We ran r2SCAN+rVV10 on a free-standing (100) film of 8 cation layers cut from tetragonal (P42/nmc) Hf0.5Zr0.5O2 (indexed on a 3.6 × 3.6 × 5.2 Å cell, Hf and Zr in alternate planes, at -1.5% biaxial strain, bare) (remark: not checked against measurements; the film left that phase as it relaxed, and what it became depends on the search) and found that its layer-resolved ECoN averaged over both slab faces, cation layer 1 from the surface is 5.7, its layer-resolved ECoN averaged over both slab faces, cation layer 2 from the surface is 6.7, its layer-resolved ECoN averaged over both slab faces, cation layer 3 from the surface is 6.5 and its layer-resolved ECoN averaged over both slab faces, cation layer 4 from the surface is 6.55.
We ran r2SCAN+rVV10 on a vacuum-separated HfO2 (100) slab containing 6 cation planes and constructed from the antipolar orthorhombic structure (space group Pbca) (hkl for a 10.0 × 5.2 × 5.0 Å cell, 1 O_ads (peroxo) per 26 Å² cell per side) (remark: not checked against measurements) and found that its layer-resolved ECoN averaged over both slab faces, cation layer 1 from the surface is 6.0, its layer-resolved ECoN averaged over both slab faces, cation layer 2 from the surface is 6.2 and its layer-resolved ECoN averaged over both slab faces, cation layer 3 from the surface is 6.9.